When an In atom (bonded to 5 O; 3.01 Å from the defect) at interstitial H (charge -1; as H on metal; nearest metals In at 1.9 Å, Zn at 2.0 Å, In at 2.2 Å, In at 3.0 Å and In at 3.4 Å) in amorphous In-Zn mixed oxide with a molar In-to-Zn ratio of 1:1 is calculated with LAK on r2SCAN geometries (remark: such values missed their lab check, which had only other elements; a learned potential made the glass; usually not the lowest form at this charge; includes a lasting rearrangement of the glass; the sign means little, as η is near 1), the quadrupole coupling constant C_Q of ¹¹⁵In is -110 MHz.
We ran DFT (r2SCAN) on a Ga atom (bonded to 4 O; 3.87 Å from the defect) at an O vacancy (charge +2; the missing O was bonded to 4 In; nearest metals In at 2.3 Å, In at 2.3 Å, In at 2.5 Å, In at 2.7 Å and Ga at 3.8 Å) in amorphous In-Ga mixed oxide with a molar In-to-Ga ratio of 2:1 (remark: not checked against measurements; a learned potential made the glass; without the cell's charged background, about 0.2 eV higher per unit of positive charge; with the core hole its sign may differ) and found that its Ga 1s binding energy shift without final-state effects, relative to the Ga average in the defect-free film is 0.39 eV and its initial-state Ga 1s core-level shift (CLS) from the same atom's binding energy in the pristine structure is 0.27 eV.
When interstitial Ag at the Cd core of the Frank partial of interstitial type in CdTe (F-43m) (Burgers vector 1/3⟨111⟩, line along ⟨110⟩, fault plane (111), lowest core structure found, one defect per 18.5 Å of line) is calculated with dielectric-dependent r2SCAN hybrid on r2SCAN geometries (remark: the same calculation in r2SCAN missed its lab check in Si; includes the potential of a charged line, which depends on the cell), the Eb to the dislocation (q = +1, Eb > 0 attractive) is 0.61 eV.
We ran binary-encounter-Bethe (BEB) theory on G0W0 levels//ωB97X-D3(BJ) on gaseous CoS2 (name: cobalt disulfide) (remark: not checked against measurements; a ground state's spin is unsure) and found that its ⟨σ_ion v⟩ for Maxwellian electrons at kT_e = 2 eV is 4.5e-16 m³/s, its ⟨σ_ion v⟩ for Maxwellian electrons at kT_e = 3 eV is 3.4e-15 m³/s, its ⟨σ_ion v⟩ for Maxwellian electrons at kT_e = 5 eV is 2e-14 m³/s and its ⟨σ_ion v⟩ for Maxwellian electrons at kT_e = 10 eV is 8.9e-14 m³/s.
When the etch step (*O)SiF3 + HF(g) + H2O(g) → *OH + H2O(g) + SiF4(g) (HF breaking the last Si-O back bond, with H2O as the proton's relay; once the site has reacted with 2 HF) on α-SiO2 (cristobalite) (101) functionalized with 4.9 NH2 groups per nm² (1.63 nm² surface cell) is calculated with HSE06-D3(BJ)//r2SCAN+rVV10 (remark: r2SCAN+rVV10 missed its lab check on barriers; a higher saddle may lie on the way; a lower path may exist; a proton is already shared or passed in the adsorbed state; the saddle covers only a later part of the step; the surface is metastable, as it has a lower form), the ΔE‡ relative to the adsorbed reactants is 0.94 eV.
We ran DFT (r2SCAN) on an O atom (bonded to 4 In; 3.53 Å from the defect) at an O vacancy holding two H (charge +2; as one H on metal and a hydroxyl; the missing O was bonded to 3 In and 1 Ga; nearest metals Ga at 2.0 Å, In at 2.1 Å, In at 2.2 Å, In at 2.4 Å and In at 3.6 Å) in amorphous In-Ga oxide (In:Ga = 3:1) (remark: not checked against measurements; a learned potential made the glass; without the cell's charged background, about 0.2 eV higher per unit of positive charge; with the core hole its sign may differ) and found that its O 1s binding energy shift without final-state effects, relative to the O average in the defect-free film is 0.13 eV and its initial-state O 1s core-level shift (CLS) from the same atom's binding energy in the pristine structure is 0.35 eV.
When Ir substituting for Zn in zinc oxide (N↑ − N↓ equivalent to 1 μB at q = +2 and 2 μB at q = +1) is calculated with DD-r2SCAN, the total mass-weighted distortion ΔQ (+2/+1) is 3.12 amu^½ Å and the maximum atomic displacement between charge states +2 and +1 is 0.20 Å.
We ran LAK ΔSCF on r2SCAN geometries on a Zn atom (neighbours O at 1.96, 2.00 and 2.03 Å; H at 1.64 Å; nearest metal Zn at 2.92 Å; 1.64 Å from the defect) at two interstitial H from a split H2 (charge 0; as one H on metal and a hydroxyl; the metals nearest to either H are Zn at 1.6 Å, Zn at 1.7 Å, In at 2.6 Å, Zn at 2.6 Å and In at 2.6 Å) in amorphous In-Zn mixed oxide with a molar In-to-Zn ratio of 2:1 (remark: not checked against measurements; a learned potential made the glass) and found that its zinc 2p core-level binding energy minus its mean value in the film without defects is 0.43 eV.
We ran r2SCAN on PBEsol geometries on randomly placed Zr atoms on Al sites in Zr3Al (Pm-3m) (5.8 per 100 lattice sites, or 23% of the Al sites) and found that its Fermi-level DOS per atom is 0.91 states/(eV atom).
When Si2H6 on the N(CH3)2-modified NbSi2(10-12) slab (silicon termination, initial N(CH3)2 surface density 3.9 per nm²) (surface cell area 1.53 nm²) is calculated with optB88-vdW//rev-vdW-DF2 (remark: a rough estimate, and no saddle), the ΔE_pen of the molecule through the layer, relative to the free gas-phase molecule is 0.04 eV.
We ran DFT (r2SCAN) on an O atom (bonded to 4 Zn; 3.46 Å from the defect) at interstitial H (charge -1; as H on metal; nearest metals Zn at 1.7 Å, Zn at 1.7 Å, Zn at 1.9 Å, Zn at 3.1 Å and Zn at 3.2 Å) in amorphous In-Zn mixed oxide with a molar In-to-Zn ratio of 1:5 (remark: such values missed their lab check; a learned potential made the glass; usually not the lowest form at this charge; the sign means little, as η is near 1) and found that its ¹⁷O QCC (C_Q) is -2.13 MHz and its asymmetry parameter η of the electric field gradient tensor is 0.96.
When the band of the C-C stretch of CH2 bonded to two C (mixed with the bend of CH bonded to two C and Ru; C-C stretch of CH bonded to two C and Ru; one mode per cell) at the reacting site after the step Ru(chd)(CO)3 → Ru(chd)(CO)2* + CO (chd = 1,3-cyclohexadiene) on β-Si3N4(0001) with surface densities of 6.0 nm⁻² for NH2 and 6.0 nm⁻² for NH (cell area 1.5 nm²) is calculated with rev-vdW-DF2 (remark: such values missed their lab check in r2SCAN+rVV10; the product may have lower forms), the harmonic frequency is 870 cm⁻¹.
We ran hybrid DFT (HSE06) on the Sr-vacancy pair (Sr_La–V_O) in hexagonal lanthanum oxide (charge 0, spin 1/2, on the O site with 6 La at a mean 2.73 Å, about Cs symmetry, nucleus: La with 7 O at 2.36 to 2.72 Å, 6.18 Å from the atom with the most spin) and found that its N↑ − N↓ in the atom's Voronoi cell is 0.001 electrons.
When Si substituting for Hf in a TaC(001)/monoclinic HfO2(001)/TaC(001) stack (3.2 Å from the electrode's outer plane at interface 1, in the monoclinic HfO2, at a site bonded to 1 C + 5 O, 7.5×10¹³ per cm²) is calculated with DFT (PBEsol) (remark: one site in one model; the defect moves or rebonds away from this site; includes another atom's leaving its site; includes a wider rearrangement of the stack; not checked against measurements), the formation energy E_f with EF set by the electrode (Si and hcp Hf references) is 2.21 eV.
We ran HSE06 on r2SCAN geometries on an In atom (with a share of the trapped electrons; neighbours O at 2.06, 2.14, 2.15, 2.24 and 2.28 Å; nearest metal In at 3.04 Å; 2.02 Å from the defect) at an O vacancy (charge 0; the missing O was bonded to 4 In; nearest metals In at 1.9 Å, In at 2.0 Å, In at 2.4 Å, In at 2.5 Å and In at 3.6 Å) in amorphous In2O3 (remark: such values missed their lab check, which had only other elements; a learned potential made the glass; it may ionize in a larger cell) and found that its quadrupole coupling constant C_Q of ¹¹⁵In is -181 MHz and its asymmetry parameter η of the electric field gradient tensor is 0.51.
We ran ωB97X-D3(BJ) on the product complex of the gas-phase ligand exchange Nb((CH3)3CN)(N(CH3)2)3 + Si2H6 → NbH((CH3)3CN)(N(CH3)2)2 + CH3N(CH3)SiH2SiH3 (singlet) and found that its separation of the silicon and nitrogen atoms between which the reaction forms a bond is 1.80 Å and its Si-N Mayer bond order (bond formed by the reaction) is 0.85.
We ran DFT (r2SCAN) on an O atom (bonded to 3 In and 1 Zn; 2.61 Å from the defect) at an O vacancy holding one H (charge -1; as H on metal; the missing O was bonded to 2 In and 1 Ga; nearest metals In at 1.9 Å, In at 2.1 Å, Ga at 2.4 Å, Ga at 3.3 Å and Ga at 3.4 Å) in amorphous InGaZnO_x (In/Ga/Zn molar ratio 3/2/1) (remark: such values missed their lab check; a learned potential made the glass; it may ionize in a larger cell; metals trap two of the electrons, and in HSE06 such forms are almost never as stable as charge +1) and found that its ¹⁷O QCC (C_Q) is 1.78 MHz and its asymmetry parameter η of the electric field gradient tensor is 0.46.
We ran rev-vdW-DF2 on the band of the up-and-down vibration of H bonded to three Ir (one mode per cell) at the reacting site before the step F* + H* → HF (earlier: HF dissociates at a bond to H) on Ir(111) with no preadsorbed species (cell area 1.0 nm²) (remark: such values missed their lab check in r2SCAN+rVV10) and found that its harmonic frequency is 1139 cm⁻¹.
When Sn on Hf's site next to Ta on Hf's site in monoclinic HfO2 (P21/c) (in its lowest form at each charge) is calculated with hybrid DFT (HSE06) (remark: not checked against measurements), the ΔV_rel (q = +1, EF = EV) is -2.9 Å3, the relaxation volume in charge state +1 with the Fermi level at the conduction band minimum is -2.9 Å3, the sensitivity of the defect formation energy to biaxial tensile strain in the (001) plane, charge state +1, electron chemical potential at the VBM is 146 meV/% and the first derivative of the defect formation energy with respect to tensile strain, [100] uniaxial stress, q = +1, Fermi level pinned at the top of the valence band is 61 meV/%.
When an O atom (bonded to 2 In and 1 Zn at 1.89 to 2.12 Å) in amorphous In-Zn oxide (In:Zn = 5:1) (defect-free, quenched sample 4) is calculated with HSE06 on r2SCAN geometries (remark: such values missed their lab check; a learned potential made the glass), the ¹⁷O QCC (C_Q) is 6.66 MHz.
We ran r2SCAN+rVV10 on a neutral Sn atom on Si's site in Si(001)-2x1:Br (2.36 nm² surface cell) and found that its mean Sn–host bond length ⟨d⟩ at a site in the outermost atomic layer is 2.59 Å, its average Sn–host bond length for Sn in the second atomic layer is 2.55 Å, its mean tin–host bond length in the third atomic layer between the dimer rows is 2.54 Å, its mean Sn–host bond length in the third atomic layer (under a dimer row) is 2.54 Å, its mean nearest-neighbour Sn–host distance in the fourth atomic layer, between dimer rows is 2.55 Å and its mean nearest-neighbour Sn–host distance in the fourth atomic layer, below a dimer row is 2.51 Å.
We ran PBE0-D3(BJ)/SMD//B3LYP-D4 on the aqueous GaCl2(H2O)-SbH2 + H3PO4 reaction (Ga–Sb cleavage, GaSb cluster model) (3 additional explicit water molecules, 1 M etchant, pathway in which the metal first binds the incoming group) (remark: this method missed its lab check; includes the metal's uptake of water; the metal may hold too few waters) and found that its relative free energy of the product complex (PC) at 25 °C, with the sum of the isolated reactants set to zero is 8.2 kJ mol⁻¹.
When K substituting for Pb in PZT 50/50 (R3m) (substitutional site 3a, coordination number 9 with O ligands, mean bond length at the site 2.77 Å) is calculated with DFT (r2SCAN) (remark: this charge state isn't settled), the nearest-neighbour K–O distance, charge state +1 is 2.47 Å, the K displacement from the ideal lattice site, charge state +1 is 0.48 Å, the nearest-neighbour K–O distance, charge state 0 is 2.82 Å, the K displacement from the ideal lattice site, charge state 0 is 0.35 Å, the nearest-neighbour K–O distance, charge state -1 is 2.83 Å and the K displacement from the ideal lattice site, charge state -1 is 0.34 Å.
When Re on Al's site in YAG (Y3Al5O12) (Ia-3d) (on the 16a site with 6 O neighbours at a mean 1.92 Å) is calculated with DFT (r2SCAN), the Bader charge of the Re atom in charge state -2 is 0.99 e.